When SiGe [C2/m] is calculated with PBE, the d_min (non-H atoms only) is 2.368 Å.